* HfGeO4 (hafnium germanate) [P2_12_12]: MACE-MPA-0+D3(BJ) (machine-learned potential) lowest Γ-point phonon frequency excluding acoustic modes (imaginary reported as negative) 99.03 cm-1